First-principles data

We ran DD-r2SCANH on LiLa2FeO6 (R-3) (remark: not the ground state) and found that its calculated widest gap near the Fermi level is 2.497 eV, its calculated gap between filled and empty levels is 2.497 eV and its largest spin moment on one atom is 2.667 μB.
We ran MACE-MPA-0 (machine-learned potential) on Sc5Fe (C2/m) and found that its shear modulus (Hill average) is 26.67 GPa, its Young's modulus (Hill average) is 67.61 GPa, its Poisson's ratio (Hill average) is 0.268, its longitudinal speed of sound in a polycrystal is 4.851 km/s, its transverse speed of sound in a polycrystal is 2.732 km/s and its elastic Debye temperature is 324.2 K.
We ran B3LYP on a neutral O monovacancy (site 2 of 5) in Tl2Se2O5 (P1) (27-atom cell) and found that its calculated widest gap near the Fermi level is 3.587 eV and its calculated gap between filled and empty levels is 3.587 eV.
When a neutral Ga monovacancy (next to 4 P) in Ga4NP2As (Pmm2) (32-atom cell) is calculated with r2SCAN (remark: doubtful), the calculated widest gap near the Fermi level is 0.288 eV.
When the (11-20) face of ZrTiAs2 (P-3m1) (9.2 Å film) is calculated with HSE06, the density of states within about 0.2 eV of the Fermi level is 0.450 states/eV per atom.
When the (001) surface of La4RhIn (C2/c) (11.2 Å film) is calculated with r2SCAN, the density of states within about 0.2 eV of the Fermi level is 1.058 states/eV per atom.
We ran PBEsol on Ag2GeTe3 (Cmc2_1) and found that its volume is 30.3 Å³ per atom.
When a 2D sheet of AgInP2Se6 (P-31c) (2 layers) is calculated with HSE06+D3, the calculated band gap is 1.76 eV.
We ran PBEsol+DMFT on the (11-20) face of vanadium(II) sulfide (VS) (P-6m2) (6.2 Å film) and found that its largest lasting moment of a d shell in the paramagnet is 1.882 μB and its largest instantaneous moment of a d shell is 2.497 μB.
When the (100) face of Au3Ag (I4/mmm) (4.1 Å film) is calculated with HISS (remark: doubtful: it includes the strain energy of another functional's geometry), the surface energy is 1.02 J/m².
When Na2TlPO4 (I-42m) is calculated with PBEsol (remark: doubtful), the hole mass (harmonic mean over directions) is 0.861 m_e.
We ran r2SCAN on Ta10Ge5Si (I422) and found that its lattice constant a is 6.607 Å and its lattice constant c is 12.02 Å.
We ran PBEsol on a N substitutional on C in Mn2FeGaC (P2/m) (1 in 6) (remark: doubtful: it relaxed to a cell whose proportions differ from the given one's by over 8%) and found that its substitution energy is -1.08 eV.
When a neutral Mg-on-Rh antisite (site 2 of 4) in Mg3LaRh8 (Cm) (36-atom cell) is calculated with HISS, the density of states within about 0.4 eV of the Fermi level is 0.462 states/eV per atom.
We ran PET-OMat-S (machine-learned potential) on a Rb substitutional on K in CsKZnSn (Amm2) (1 in 8) and found that its substitution energy is -0.01 eV.
When InGa3S4 (Cm) is calculated with rev-vdW-DF2, the formation energy is -0.69 eV per atom.